| Crystal | Symmetry | System | Method | Result | observed |
|---|---|---|---|---|---|
| antimony(III) chloride (SbCl<sub>3</sub>) | P6<sub>3</sub>/mmc | - | HSE06+D3 | magnetic moment per atom 0.00 μB per atom | - |
| palladium vanadium sulfide Pd<sub>3</sub>V<sub>2</sub>S<sub>8</sub> | Pbam | - | r2SCAN with independent particles and HSE06's gap | theoretical maximum solar cell efficiency for a film 100 nm thick 26.5 % | - |
| mercury zinc arsenide HgZnAs<sub>4</sub> | F222 | - | HSE06 with spin-orbit coupling | calculated energy band gap 0.22 eV | - |
| Bi<sub>2</sub>GeTe<sub>4</sub> | R-3m | start: r²SCAN | GW (G0W0@r2SCAN) | calculated energy band gap 0.96 eV | band gap 0.2 eV (0 K) |
| Pt2InSe3 | R-3m | - | r2SCAN+rVV10 | density 8.95 g/cm³; E<sub>compound</sub> − E<sub>competing</sub> phases 57 meV per atom; cohesive energy of the solid 4.29 eV atom⁻¹ | - |
| Ca2H3I | P-3m1 | - | DD-r2SCANH with spin-orbit coupling | offset of the lowest direct gap above the band gap computed with DD-r²SCANH 0.74 eV | - |
| NaZr3AsS4 | P3m1 | - | r2SCAN+rVV10 | heat of formation -1.66 eV atom⁻¹ | - |
| Tm-Zn compound Tm<sub>2</sub>Zn<sub>17</sub> | R-3m | - | DFT-r2SCAN | heat of formation -0.26 eV atom⁻¹ | - |
| Rh-Pb compound RhPb<sub>2</sub> | I4/mcm | - | linear response in PBEsol | electron-phonon interaction constant λ 0.52 | - |
| strontium cadmium tin oxide SrCdSn<sub>2</sub>O<sub>6</sub> | R3 | - | DFT-r2SCAN | average electron effective mass 0.28 m_e | - |
| bismuth indium sulfide BiInS<sub>2</sub> | R-3m | - | r2SCAN+rVV10 | mean atomic volume 25.6 Å³ per atom | - |
| Ba3Al2Ge2 | Immm | - | DFT-r2SCAN | mean atomic volume 32.1 Å³ per atom | - |
| scandium nickel arsenide ScNiAs | P6<sub>3</sub>mc | - | r2SCAN+rVV10 | mean atomic volume 15.3 Å³ per atom | - |
| ZrBrCl2 | Cmcm | - | r2SCAN+D4 | heat of formation -1.94 eV atom⁻¹ | - |
| lithium tetrasilicate (Li<sub>2</sub>Si<sub>4</sub>O<sub>9</sub>) | P2 | - | r2SCAN+rVV10 | calculated energy band gap 5.96 eV | - |
| scandium gallium nitride Sc<sub>3</sub>GaN<sub>4</sub> | Pm-3m | - | r2SCAN+rVV10 | mean atomic volume 10.9 Å³ per atom | - |